Relaxed structures from a DFT study of SiH3 adsorbed on Si-terminated IrSi(011) (axes b < a < c) precovered with 10.2 F per nm²

They can include metastable forms and reference structures, such as a clean host or a free molecule. Learned potentials proposed many of the starting structures, and made any amorphous part.

A slab (F16H3Ir48Si49), relaxed in rev-vdW-DF2 with the first 48 atoms held:
116
Lattice="13.176 0 0 -5.5698 11.9409 0 0 0 22.5" pbc="T T F"
Si 6.923 2.416 6
Si -0.296 2.818 6
Si 2.237 5.401 6
Si 8.194 5.803 6
Si -2.449 8.386 6
Si 3.507 8.788 6
Si 6.04 11.371 6
Si -1.179 11.774 6
Ir 0.398 0.6 6.788
Ir 4.62 2.107 6.788
Ir 8.888 3.585 6.788
Ir -0.066 5.092 6.788
Ir 4.201 6.571 6.788
Ir 8.423 8.078 6.788
Ir -0.485 9.556 6.788
Ir 3.737 11.063 6.788
Ir 6.696 0.194 7.05
Ir 10.963 1.672 7.05
Ir 2.009 3.179 7.05
Ir 6.277 4.657 7.05
Ir -2.677 6.164 7.05
Ir 1.59 7.643 7.05
Ir 5.812 9.15 7.05
Ir -3.096 10.628 7.05
Si 2.703 0.961 7.837
Si 8.66 1.364 7.837
Si 11.193 3.947 7.837
Si 3.973 4.349 7.837
Si 6.506 6.932 7.837
Si -0.713 7.334 7.837
Si 1.82 9.917 7.837
Si 7.777 10.319 7.837
Si 12.434 0.724 8.916
Si 5.215 1.126 8.916
Si 7.747 3.709 8.916
Si 0.528 4.111 8.916
Si 3.061 6.694 8.916
Si 9.018 7.096 8.916
Si -1.625 9.68 8.916
Si 4.331 10.082 8.916
Ir 10.131 0.415 9.704
Ir 1.222 1.894 9.704
Ir 5.444 3.401 9.704
Ir 9.712 4.879 9.704
Ir 0.758 6.386 9.704
Ir 5.025 7.864 9.704
Ir -3.929 9.371 9.704
Ir 0.339 10.849 9.704
Ir 7.504 1.486 9.888
Ir 11.783 2.947 9.912
Ir 7.078 5.884 9.916
Ir 2.444 8.917 9.929
Ir -2.273 11.885 9.922
Ir 2.84 4.494 9.969
Ir -1.829 7.507 10.004
Ir 6.646 10.487 9.967
Si 7.315 8.208 10.613
Si 2.603 11.226 10.648
Si 3.499 2.275 10.677
Si 9.488 2.635 10.742
Si -1.157 5.235 10.727
Si 0.191 8.63 10.717
Si -4.532 11.658 10.712
Si 4.831 5.648 10.757
Si -0.01 2.026 11.847
Si -0.917 10.979 11.847
Si 5.15 11.384 11.82
Si 6.095 2.293 11.851
Si 8.414 4.965 11.883
Si 1.416 5.336 11.878
Si 3.809 7.914 11.931
Si -3.375 8.248 11.855
Ir 5.811 9.121 12.32
Ir 6.693 0.05 12.356
Ir -2.726 5.971 12.392
Ir 1.945 3.017 12.507
Ir -3.312 10.501 12.487
Ir 10.859 1.748 12.56
Ir 6.087 4.587 12.633
Ir 7.839 7.282 12.61
Ir 1.43 7.685 12.587
Ir 7.323 11.692 12.616
Ir 4.089 1.324 12.653
Ir 8.366 2.818 12.746
Ir 3.613 5.747 12.686
Ir -1.142 8.76 12.668
Ir 3.253 10.245 12.677
Ir -0.586 4.286 12.78
Si 7.935 9.466 13.592
Si 10.31 3.895 13.708
Si 9.534 0.23 13.999
Si 4.805 3.093 14.063
Si 0.18 6.203 14.057
H -0.621 9.217 14.149
Si 2.062 9.047 14.408
Si -2.175 10.184 14.506
F 0.545 0.746 14.597
Si 1.453 2.152 14.635
F 8.286 0.932 14.789
Si 6.417 5.548 14.765
F 7.869 6.264 14.943
F 3.796 3.999 14.968
F -1.01 6.835 14.967
H -1.342 11.31 15.025
F 5.361 6.718 15.059
F 5.65 2.278 15.162
F 1.211 5.724 15.199
F 7.881 9.505 15.197
F 4.892 11.676 15.215
F 10.213 4.01 15.303
F 3.103 8.431 15.449
F 1.022 9.798 15.377
F 2.631 1.627 15.592
F 0.511 3.052 15.562
H -2.634 9.311 15.622
F 6.384 4.617 16.053

A slab (F16H3Ir48Si49), relaxed in rev-vdW-DF2 with the first 48 atoms held:
116
Lattice="13.176 0 0 -5.5698 11.9409 0 0 0 22.5" pbc="T T F"
Si 6.923 2.416 6
Si -0.296 2.818 6
Si 2.237 5.401 6
Si 8.194 5.803 6
Si -2.449 8.386 6
Si 3.507 8.788 6
Si 6.04 11.371 6
Si -1.179 11.774 6
Ir 0.398 0.6 6.788
Ir 4.62 2.107 6.788
Ir 8.888 3.585 6.788
Ir -0.066 5.092 6.788
Ir 4.201 6.571 6.788
Ir 8.423 8.078 6.788
Ir -0.485 9.556 6.788
Ir 3.737 11.063 6.788
Ir 6.696 0.194 7.05
Ir 10.963 1.672 7.05
Ir 2.009 3.179 7.05
Ir 6.277 4.657 7.05
Ir -2.677 6.164 7.05
Ir 1.59 7.643 7.05
Ir 5.812 9.15 7.05
Ir -3.096 10.628 7.05
Si 2.703 0.961 7.837
Si 8.66 1.364 7.837
Si 11.193 3.947 7.837
Si 3.973 4.349 7.837
Si 6.506 6.932 7.837
Si -0.713 7.334 7.837
Si 1.82 9.917 7.837
Si 7.777 10.319 7.837
Si 12.434 0.724 8.916
Si 5.215 1.126 8.916
Si 7.747 3.709 8.916
Si 0.528 4.111 8.916
Si 3.061 6.694 8.916
Si 9.018 7.096 8.916
Si -1.625 9.68 8.916
Si 4.331 10.082 8.916
Ir 10.131 0.415 9.704
Ir 1.222 1.894 9.704
Ir 5.444 3.401 9.704
Ir 9.712 4.879 9.704
Ir 0.758 6.386 9.704
Ir 5.025 7.864 9.704
Ir -3.929 9.371 9.704
Ir 0.339 10.849 9.704
Ir 2.786 4.462 9.819
Ir -2.266 11.871 9.847
Ir 7.077 5.896 9.889
Ir -1.862 7.484 9.883
Ir 2.414 8.893 9.929
Ir 6.643 10.484 9.93
Ir 7.516 1.524 9.984
Ir -1.357 2.959 9.957
Si 3.498 2.242 10.578
Si -1.15 5.27 10.602
Si 4.761 5.598 10.62
Si 7.306 8.23 10.595
Si 2.584 11.243 10.628
Si 9.561 2.641 10.684
Si 0.15 8.612 10.732
Si -4.484 11.627 10.78
Si 8.489 4.853 11.822
Si 5.073 11.213 11.817
Si 0.005 1.999 11.949
Si 5.947 2.147 11.869
Si 3.75 7.941 11.852
Si -3.296 8.37 11.9
Ir -2.724 6.068 12.244
Ir 0.721 11.733 12.193
Ir 1.998 3.313 12.285
Ir 5.843 9.001 12.36
Ir 10.745 1.577 12.487
Ir 6.131 4.559 12.506
Ir 7.88 7.109 12.516
Ir 3.915 1.304 12.627
Ir 8.188 2.665 12.612
Ir 1.441 7.467 12.56
Ir 3.074 10.135 12.609
Ir 7.281 11.605 12.605
Ir -0.43 4.55 12.719
Ir 3.661 5.742 12.671
Ir -1.092 8.81 12.671
Ir -3.292 10.64 12.754
Si 4.159 3.454 13.541
Si 5.6 6.824 13.518
Si 7.941 9.318 13.533
Si -1.032 10.985 13.581
Si 1.545 5.294 13.68
Si -0.838 6.75 13.894
Si 9.419 0.067 13.975
H 8.756 2.998 14.117
Si 11.53 3.055 14.165
Si 2.051 8.799 14.394
Si 7.277 4.018 14.506
F -2.44 6.527 14.481
F 8.165 0.703 14.794
Si -3.804 11.618 14.867
F 2.379 1.153 15.028
F 4.165 3.473 15.146
H 8.137 5.086 15.084
F 5.699 6.832 15.122
F 7.939 9.14 15.129
F -0.881 11.302 15.149
F -5.391 11.869 15.107
F -0.554 2.5 15.199
F 10.48 3.755 15.165
F 4.803 11.512 15.171
F 1.776 5.148 15.257
F -0.234 6.905 15.381
F 3.172 8.199 15.363
F 1.034 9.495 15.396
H 6.705 3.148 15.567
F -3.339 10.804 16.142

A slab (F16H3Ir48Si49), relaxed in rev-vdW-DF2 with the first 48 atoms held:
116
Lattice="13.176 0 0 -5.5698 11.9409 0 0 0 22.5" pbc="T T F"
Si 6.923 2.416 6
Si -0.296 2.818 6
Si 2.237 5.401 6
Si 8.194 5.803 6
Si -2.449 8.386 6
Si 3.507 8.788 6
Si 6.04 11.371 6
Si -1.179 11.774 6
Ir 0.398 0.6 6.788
Ir 4.62 2.107 6.788
Ir 8.888 3.585 6.788
Ir -0.066 5.092 6.788
Ir 4.201 6.571 6.788
Ir 8.423 8.078 6.788
Ir -0.485 9.556 6.788
Ir 3.737 11.063 6.788
Ir 6.696 0.194 7.05
Ir 10.963 1.672 7.05
Ir 2.009 3.179 7.05
Ir 6.277 4.657 7.05
Ir -2.677 6.164 7.05
Ir 1.59 7.643 7.05
Ir 5.812 9.15 7.05
Ir -3.096 10.628 7.05
Si 2.703 0.961 7.837
Si 8.66 1.364 7.837
Si 11.193 3.947 7.837
Si 3.973 4.349 7.837
Si 6.506 6.932 7.837
Si -0.713 7.334 7.837
Si 1.82 9.917 7.837
Si 7.777 10.319 7.837
Si 12.434 0.724 8.916
Si 5.215 1.126 8.916
Si 7.747 3.709 8.916
Si 0.528 4.111 8.916
Si 3.061 6.694 8.916
Si 9.018 7.096 8.916
Si -1.625 9.68 8.916
Si 4.331 10.082 8.916
Ir 10.131 0.415 9.704
Ir 1.222 1.894 9.704
Ir 5.444 3.401 9.704
Ir 9.712 4.879 9.704
Ir 0.758 6.386 9.704
Ir 5.025 7.864 9.704
Ir -3.929 9.371 9.704
Ir 0.339 10.849 9.704
Ir 7.511 1.491 9.89
Ir 11.785 2.95 9.918
Ir 2.814 4.491 9.877
Ir 7.076 5.881 9.921
Ir 2.434 8.898 9.94
Ir -2.256 11.897 9.929
Ir -1.837 7.5 9.973
Ir 6.648 10.488 9.974
Si 7.296 8.209 10.609
Si 2.596 11.221 10.637
Si 3.485 2.308 10.684
Si 9.497 2.63 10.746
Si -1.08 5.233 10.704
Si 4.8 5.602 10.686
Si 0.195 8.597 10.732
Si -4.517 11.655 10.7
Si 0.014 2.025 11.85
Si 6.105 2.34 11.823
Si -3.44 8.261 11.812
Si 5.158 11.353 11.824
Si 8.428 4.94 11.886
Si 3.753 7.913 11.915
Si -0.861 10.986 11.865
Ir -2.668 6.023 12.348
Ir 5.784 9.085 12.326
Ir 6.738 0.097 12.361
Ir 10.876 1.71 12.543
Ir -3.26 10.506 12.465
Ir 4.125 1.34 12.646
Ir 1.95 3.006 12.628
Ir 7.821 7.257 12.6
Ir 1.412 7.489 12.563
Ir -1.215 8.655 12.647
Ir 7.341 11.67 12.598
Ir 6.114 4.615 12.678
Ir 3.73 5.743 12.691
Ir 3.238 10.255 12.669
Ir 8.382 2.784 12.753
Ir -0.59 4.26 12.769
Si 1.54 5.194 13.493
Si 7.945 9.457 13.556
Si 10.329 3.9 13.652
Si -0.653 6.538 13.666
Si 9.55 0.209 14.013
Si 4.936 3.024 14.106
H -0.717 9.124 14.14
Si 2.065 8.872 14.331
Si -2.173 10.173 14.506
F 0.514 0.672 14.595
Si 1.53 1.999 14.677
Si 6.491 5.512 14.826
F 8.372 0.928 14.875
F 7.91 6.302 14.946
H -1.228 11.215 14.997
F 5.878 2.157 15.083
F 1.707 5.322 15.096
F 3.977 3.795 15.151
F 10.269 4.036 15.247
F 5.402 6.604 15.245
F 7.903 9.493 15.162
F 4.955 11.608 15.174
F -0.769 6.646 15.262
F 1.012 9.599 15.305
F 3.152 8.318 15.36
F 2.736 1.32 15.495
H -2.685 9.349 15.634
F 0.726 2.864 15.745
F 6.599 4.506 16.052

A slab (F16H3Ir48Si49), relaxed in rev-vdW-DF2 with the first 48 atoms held:
116
Lattice="13.176 0 0 -5.5698 11.9409 0 0 0 22.5" pbc="T T F"
Si 6.923 2.416 6
Si -0.296 2.818 6
Si 2.237 5.401 6
Si 8.194 5.803 6
Si -2.449 8.386 6
Si 3.507 8.788 6
Si 6.04 11.371 6
Si -1.179 11.774 6
Ir 0.398 0.6 6.788
Ir 4.62 2.107 6.788
Ir 8.888 3.585 6.788
Ir -0.066 5.092 6.788
Ir 4.201 6.571 6.788
Ir 8.423 8.078 6.788
Ir -0.485 9.556 6.788
Ir 3.737 11.063 6.788
Ir 6.696 0.194 7.05
Ir 10.963 1.672 7.05
Ir 2.009 3.179 7.05
Ir 6.277 4.657 7.05
Ir -2.677 6.164 7.05
Ir 1.59 7.643 7.05
Ir 5.812 9.15 7.05
Ir -3.096 10.628 7.05
Si 2.703 0.961 7.837
Si 8.66 1.364 7.837
Si 11.193 3.947 7.837
Si 3.973 4.349 7.837
Si 6.506 6.932 7.837
Si -0.713 7.334 7.837
Si 1.82 9.917 7.837
Si 7.777 10.319 7.837
Si 12.434 0.724 8.916
Si 5.215 1.126 8.916
Si 7.747 3.709 8.916
Si 0.528 4.111 8.916
Si 3.061 6.694 8.916
Si 9.018 7.096 8.916
Si -1.625 9.68 8.916
Si 4.331 10.082 8.916
Ir 10.131 0.415 9.704
Ir 1.222 1.894 9.704
Ir 5.444 3.401 9.704
Ir 9.712 4.879 9.704
Ir 0.758 6.386 9.704
Ir 5.025 7.864 9.704
Ir -3.929 9.371 9.704
Ir 0.339 10.849 9.704
Ir 6.613 10.427 9.837
Ir 7.524 1.505 9.912
Ir 11.787 2.94 9.9
Ir 7.087 5.886 9.923
Ir 2.449 8.926 9.909
Ir -2.285 11.89 9.939
Ir 2.842 4.497 9.952
Ir -1.824 7.516 10.04
Si 7.311 8.21 10.608
Si 3.501 2.277 10.678
Si -1.169 5.231 10.685
Si 0.196 8.653 10.721
Si 2.613 11.223 10.662
Si -4.617 11.633 10.746
Si 9.503 2.639 10.768
Si 4.826 5.649 10.75
Si -3.404 8.333 11.832
Si 5.305 11.434 11.796
Si 0.061 2.024 11.889
Si 6.15 2.318 11.856
Si 8.461 5.004 11.87
Si 3.889 7.951 11.942
Si -0.863 11.021 11.87
Si 1.442 5.376 11.959
Ir 5.881 9.194 12.326
Ir 6.753 0.082 12.383
Ir -2.65 6.119 12.399
Ir 10.916 1.775 12.545
Ir 1.977 3.088 12.512
Ir 1.498 7.731 12.518
Ir -3.239 10.566 12.513
Ir 6.137 4.62 12.635
Ir 7.87 7.323 12.615
Ir 4.134 1.368 12.659
Ir -0.619 4.282 12.719
Ir 3.662 5.788 12.707
Ir -1.179 8.701 12.689
Ir 3.362 10.298 12.67
Ir 8.463 2.897 12.809
Ir 7.4 11.759 12.756
Si -0.331 6.519 13.601
Si 7.979 9.521 13.616
Si 9.64 0.243 14.006
Si 10.441 3.712 14.021
Si 4.924 3.08 14.079
H -0.738 9.102 14.222
Si 2.083 9.116 14.335
F 10.015 5.269 14.526
Si -2.152 10.216 14.544
F 8.425 0.928 14.848
Si 1.554 2.563 14.778
Si 6.371 5.585 14.777
F 0.225 1.667 15.01
F 7.677 6.536 14.963
H -1.253 11.293 15.047
F 5.822 2.252 15.128
F 3.96 3.953 15.054
F 5.153 6.571 15.124
F -0.378 6.574 15.207
F 7.944 9.486 15.223
F 5.044 11.666 15.177
F 1.017 9.885 15.259
F 3.1 8.526 15.416
F 2.658 1.639 15.507
F 10.707 3.135 15.494
F 1.301 3.835 15.71
H -2.667 9.388 15.668
F 6.541 4.623 16.031

A slab (F16Ir48Si48), relaxed in rev-vdW-DF2 with the first 48 atoms held:
112
Lattice="13.176 0 0 -5.5698 11.9409 0 0 0 22.5" pbc="T T F"
Si 6.923 2.416 6
Si -0.296 2.818 6
Si 2.237 5.401 6
Si 8.194 5.803 6
Si -2.449 8.386 6
Si 3.507 8.788 6
Si 6.04 11.371 6
Si -1.179 11.774 6
Ir 0.398 0.6 6.788
Ir 4.62 2.107 6.788
Ir 8.888 3.585 6.788
Ir -0.066 5.092 6.788
Ir 4.201 6.571 6.788
Ir 8.423 8.078 6.788
Ir -0.485 9.556 6.788
Ir 3.737 11.063 6.788
Ir 6.696 0.194 7.05
Ir 10.963 1.672 7.05
Ir 2.009 3.179 7.05
Ir 6.277 4.657 7.05
Ir -2.677 6.164 7.05
Ir 1.59 7.643 7.05
Ir 5.812 9.15 7.05
Ir -3.096 10.628 7.05
Si 2.703 0.961 7.837
Si 8.66 1.364 7.837
Si 11.193 3.947 7.837
Si 3.973 4.349 7.837
Si 6.506 6.932 7.837
Si -0.713 7.334 7.837
Si 1.82 9.917 7.837
Si 7.777 10.319 7.837
Si 12.434 0.724 8.916
Si 5.215 1.126 8.916
Si 7.747 3.709 8.916
Si 0.528 4.111 8.916
Si 3.061 6.694 8.916
Si 9.018 7.096 8.916
Si -1.625 9.68 8.916
Si 4.331 10.082 8.916
Ir 10.131 0.415 9.704
Ir 1.222 1.894 9.704
Ir 5.444 3.401 9.704
Ir 9.712 4.879 9.704
Ir 0.758 6.386 9.704
Ir 5.025 7.864 9.704
Ir -3.929 9.371 9.704
Ir 0.339 10.849 9.704
Ir 2.787 4.47 9.823
Ir 7.505 1.524 9.927
Ir 11.797 2.918 9.885
Ir 7.082 5.91 9.875
Ir -1.848 7.514 9.943
Ir 2.441 8.908 9.946
Ir 6.643 10.481 9.936
Ir -2.252 11.876 9.865
Si 3.508 2.243 10.589
Si -1.154 5.264 10.602
Si 7.316 8.22 10.642
Si 2.581 11.277 10.601
Si 9.526 2.666 10.708
Si 4.731 5.614 10.69
Si 0.233 8.558 10.683
Si -4.481 11.603 10.769
Si 5.029 11.235 11.811
Si 0.068 1.907 11.91
Si 5.992 2.266 11.915
Si 8.437 4.889 11.891
Si 3.736 7.969 11.89
Si -3.274 8.312 11.967
Ir 0.68 11.799 12.142
Ir 2.056 3.337 12.284
Ir -2.719 5.931 12.26
Ir 6.074 4.725 12.425
Ir 5.824 9.013 12.374
Ir -1.118 9.212 12.436
Ir 10.74 1.621 12.491
Ir -0.544 4.103 12.52
Ir 8.207 2.73 12.583
Ir 7.882 7.151 12.603
Ir 3.046 10.186 12.596
Ir 7.234 11.603 12.579
Ir 3.961 1.434 12.696
Ir 3.486 5.802 12.72
Ir 1.337 7.647 12.738
Ir -3.362 10.701 12.786
Si 1.164 5.354 13.525
Si 4.219 3.601 13.589
Si 5.543 6.827 13.555
Si 7.91 9.354 13.574
Si -1.078 11.189 13.64
Si 9.337 0.181 13.905
Si -0.598 7.76 14.102
Si 11.213 3.176 14.187
F -1.762 6.581 14.292
Si 2.263 9.017 14.494
F 8.057 0.979 14.557
Si -3.937 11.796 14.822
F 10.028 4.039 14.854
F 2.241 1.339 14.957
F 0.044 0.118 15.058
F 1.252 5.263 15.138
F 5.64 6.872 15.15
F 4.266 3.612 15.189
F 7.882 9.27 15.177
F -0.892 11.327 15.223
F 4.575 11.665 15.215
F -1.111 2.697 15.448
F 3.258 8.224 15.453
F 1.41 9.915 15.493
F -0.483 8.132 15.645
F -3.46 11.028 16.122
